Simulation summary

LaPdAl4Ge2 (R-3m); SevenNet-l3i5 (machine-learned potential); ΔH_f: -0.60 eV per atom
KPbIrH6 (F-43m); RPA@r2SCAN; ΔH_f: -0.11 eV per atom
AgAuAs2O4 (Pm); HSE; ΔH_f: -0.65 eV per atom
Ir4NiPd3Si4 (I-42m); r²SCAN; ΔH_f: -0.39 eV per atom
In3SbTe2 (P-3m1); SCAN; ΔH_f: -0.25 eV per atom
TiZrC (R-3m); SG4; ΔH_f: -0.65 eV per atom
BaSrMgAs2 (Cmc21); SG4; ΔH_f: -1.04 eV per atom
YInSTe (R3m); GGA-PBEsol; ΔH_f: -1.18 eV per atom